{"formula": "GeSiO4", "sg": "P21", "case": "neutral O monovacancy (site 4 of 4), 24-atom cell", "xc": "HSE06@PBE", "calculated maximum bandgap in the neighbourhood of the Fermi energy [eV]": 5.483, "calculated energy gap between occupied and unoccupied states [eV]": 5.483}